{"formula": "Heusler TiFe₂Sn", "case": "shear strain of +3.6% between the [001] and [110] directions", "xc": "HISS", "calculated minimum direct band gap [eV]": 2.113, "strain energy [meV atom⁻¹]": 9.004, "stress in shear [GPa]": 6.176}
{"formula": "magnesium cadmium sulfide MgCdS₂", "sg": "R3m, #160", "case": "(0001) plane strained biaxially by +1.5%, remaining dimensions unchanged", "xc": "HSE06", "calculated minimum direct band gap [eV]": 2.892}
{"formula": "Mg-Ti-Rh-Ga compound MgTiRhGa", "sg": "F-43m, #216", "xc": "LDA (VWN)", "calculated minimum direct band gap [eV]": 1.248}
{"formula": "Al₃P₂As", "sg": "I-4m2, #119", "case": "P = 1 GPa", "xc": "TASK", "calculated minimum direct band gap [eV]": 2.800}
{"formula": "LiAl₂S₃I", "sg": "Cm, #8", "xc": "PBEsol", "calculated minimum direct band gap [eV]": 2.080}
{"formula": "KInC₂O₆", "sg": "R-3, #148", "case": "(0001) plane strained biaxially by +1.6%, remaining dimensions unchanged", "xc": "GW (G0W0@HSE06)", "calculated minimum direct band gap [eV]": 7.581}
{"formula": "CsMgAuS2", "sg": "Cmme", "xc": "r2SCAN", "calculated minimum direct band gap [eV]": 2.551}
{"formula": "TiPt₂S₃Se₃", "sg": "P3m1, #156", "case": "(0001) biaxial strain, ε = -1.5%", "xc": "r2SCAN+D3(BJ)", "calculated minimum direct band gap [eV]": 0.421}
{"formula": "pyrophyllite dehydroxylate (Al₂Si₄O₁₁)", "xc": "PBEsol", "calculated minimum direct band gap [eV]": 4.440}
{"formula": "Ag₂In₂SeS₃", "sg": "C2, #5", "case": "(001) biaxial strain, ε = +1.5%", "xc": "HSE12", "calculated minimum direct band gap [eV]": 1.710, "strain energy [meV atom⁻¹]": 2.298, "mean in-plane normal stress in the tension-positive convention [GPa]": 0.962}
{"formula": "HfMoSe₂Te₂", "sg": "P-3m1, #164", "case": "lattice parameters set to HfZrSe₂Te₂ values", "xc": "HSE06", "remark": "doubtful: the gap is so narrow that the bands may be crossed or inverted", "calculated minimum direct band gap [eV]": 0.555}
{"formula": "H₂AlCl₅", "sg": "P1, #1", "xc": "HSE06+D3(BJ)", "calculated minimum direct band gap [eV]": 6.862}